Computed values

We ran LDA on AlN with dual cation substitution by Mg (12.5%) and Hf (12.5%) in the layered-hexagonal (h-BN-type) phase, layers held planar (fully relaxed Al36Mg6Hf6N48 supercell, one special quasi-random structure) (remark: not checked against measurements) and found that its total energy difference with respect to the wurtzite phase is 74.6 meV per formula unit.
We ran CCSD(T)//ωB97X-D3(BJ) on the gas-phase dissociative ionization e⁻ + SiHMeCl → SiMeCl⁺ + H + 2 e⁻ (remark: not checked against measurements) and found that its thermochemical threshold at 0 K is 11.04 eV.
We ran ωB97M-V//ωB97X-D3(BJ) on the dissociation of TiH3 into TiH2 and H in the gas phase (remark: not checked against measurements) and found that its bond cleavage energy at 0 K is 2.52 eV.
We ran r2SCAN on an In atom (bonded to 6 O; to 5 O without the defect; 2.57 Å from the defect) at interstitial H (charge +1; as a hydroxyl; nearest metals In at 2.6 Å, In at 2.6 Å, Ga at 2.8 Å, Zn at 3.4 Å and In at 3.5 Å) in a-InGaZnO4 (low density, 4.75 g/cc) (remark: not checked against measurements; a learned potential made the glass; without the cell's charged background, about 0.2 eV higher per unit of positive charge; with the core hole its sign may differ) and found that its initial-state chemical shift of the In 1s binding energy from its mean in the defect-free film is -0.34 eV and its change in the atom's initial-state In 1s binding energy on introducing the defect is -0.18 eV.
When As on Si's site next to a vacancy of C in 4H-SiC in P63mc (on the hexagonal site of C and the hexagonal site of Si, net spin 1 μB at charge +2 and 0 μB at charge +1) is calculated with HSE06 + one-dimensional multiphonon theory (remark: other routes probably dominate; depends on where the coupling is taken; such values missed their lab check badly, and real capture can be far faster), the σ_p (direct multiphonon, 300 K, q = +1) is 2.1e-20 cm², the σ_p (direct multiphonon, 150 K, q = +1) is 2.5e-21 cm², the σ_p (direct multiphonon, 450 K, q = +1) is 6.5e-20 cm², the direct multiphonon rate coefficient for hole capture at T = 300 K into the defect with initial charge q = +1 is 1.9e-13 cm³/s and the apparent activation energy E_σ for hole capture at charge +1, from the cross-section near 300 K is 0.08 eV.
We ran ωB97M-V//ωB97X-D3(BJ) on the dissociation of gaseous Mo(OAc)2⁻ into Mo(OAc) and OAc⁻ (remark: not checked against measurements; a ground state's spin is unsure) and found that its energy of dissociation at 0 K is 2.54 eV.
When vapor-phase SiH2 insertion into a bond of SiH(CH3)3 producing CH3Si(CH3)2SiH3 is calculated with PBE0-D3(BJ)//ωB97X-D3(BJ), the reaction enthalpy ΔH_r (298 K) is -244.7 kJ mol⁻¹.
When the reaction [C6H6N]* + MoOF4 → F* + [C6H6N]MoOF3 at a full inhibitor layer of aniline (bound by aniline + OH* → C6H6N* + H2O; 4.5 per nm²), less one molecule per cell, on amorphous Al2O3 with 7.2 OH per nm² (1.11 nm² cell) is calculated with r²SCAN+rVV10 (remark: not checked against measurements; in the adsorbed product the ligand only bridges to the surface; its electronic state is in doubt; one patch of a glass that a learned potential made; the slab has a lower form), the ΔE_r for forming the adsorbed products from the non-interacting reactants is -0.47 eV.